Computed values

[rev-vdW-DF2] As_Mo in MoSi2(112) (tetragonal, Si-terminated, site depth 1.1 Å), structural relaxation displaces arsenic from the site (remark: this method missed its lab check on pure metals; metastable, as the impurity lies lower away from the site): substitution energy of As for Mo (As referenced to gas-phase AsH3 minus 3/2 H2, Mo to solid Mo) = 1.47 eV, segregation energy E_seg with respect to the same type of site at a depth of 5.0 Å (negative if this site is favoured) = -2.40 eV
[BEEF-vdW on rescaled rev-vdW-DF2 geometries] substitutional Ge at the Al site 4.4 Å below the Al/Ir-terminated IrAl(110) surface (remark: the same calculation in rev-vdW-DF2 missed its lab check on pure metals): E_sub (Ge replacing Al, solid Ge and Al as references) = 2.14 eV
[r2SCAN+rVV10 on rescaled rev-vdW-DF2 geometries] Sc-doped Mo(110) (one substitutional dopant, site 4.4 Å below the surface) (remark: the same calculation in rev-vdW-DF2 missed its lab check on pure metals): E_sub (Sc replacing Mo, solid Sc and Mo as references) = -0.14 eV
[BEEF-vdW on rescaled rev-vdW-DF2 geometries] P in place of one Cu atom in the top plane of the Cu(100) surface (remark: the same calculation in rev-vdW-DF2 missed its lab check on pure metals): substitution energy of P for Cu (P referenced to gas-phase PH3 minus 3/2 H2, Cu to solid Cu) = -0.61 eV, segregation energy E_seg with respect to the same type of site at a depth of 5.4 Å (negative if this site is favoured) = -0.61 eV
[rev-vdW-DF2] boron incorporated at one aluminum lattice site in the surface plane of Al-terminated gamma-phase TiAl(110), reference cell for Miller indices: 4 atoms (remark: this method missed its lab check on pure metals): substitution energy of B for Al (B referenced to gas-phase BH3 minus 3/2 H2, Al to solid Al) = -0.04 eV, segregation energy E_seg with respect to the same type of site at a depth of 5.5 Å (negative if this site is favoured) = -0.51 eV
[rev-vdW-DF2] Pt_Si in NiSi2(111) (Si-terminated, top-plane site) (remark: this method missed its lab check on pure metals): E_sub (Pt replacing Si, solid Pt and Si as references) = 0.66 eV, segregation energy E_seg with respect to the same type of site at a depth of 4.6 Å (negative if this site is favoured) = 1.30 eV
[rev-vdW-DF2] Al in place of one Ru atom 4.2 Å below the Ru(0001) surface (remark: this method missed its lab check on pure metals): E_sub (Al replacing Ru, solid Al and Ru as references) = -0.56 eV
[r2SCAN+rVV10 on rescaled rev-vdW-DF2 geometries] Al/Ru-terminated RuAl(110) with one Ru atom 2.1 Å below the surface replaced by B, structural relaxation displaces boron from the site (remark: the same calculation in rev-vdW-DF2 missed its lab check on pure metals; the slab may have a lower magnetic state): substitution energy of B for Ru (B referenced to gas-phase BH3 minus 3/2 H2, Ru to solid Ru) = 0.18 eV, segregation energy E_seg with respect to the same type of site at a depth of 4.2 Å (negative if this site is favoured) = -1.15 eV